Simulation summary

| Formula | Case | Theory | Remark | Bond length Zr-N [Å] | Bond length Zr-F (to the surface) [Å] | Height above the adsorbate-free surface's top heavy atom [Å] |
|---|---|---|---|---|---|---|
| β-Si3N4(0001) carrying 6.0 F nm⁻² and 6.0 NH nm⁻² | Zr atom (in C6H18N3Zr; bonded to 3 N, and to F of the surface) of reacted Zr(NMe2)4 (split into C6H18FN3Zr (with F from the slab, with no bond to the surface) and C2H6N (on Si)), coverage 0.67 × 10¹⁴ cm⁻² | r2SCAN+rVV10 | other products may be lower | 2.03 | 1.99 | 2.4 |